Calculated properties

[GGA-PBEsol] MoNTi (I41md): frequency of the lowest Γ-point optical mode (negative values denote imaginary frequencies) = 111.5 cm^-1
[MACE-MPA-0 (machine-learned potential)] AgCuGeSe3 (Cm): frequency of the lowest Γ-point optical mode (negative values denote imaginary frequencies) = 40.16 cm^-1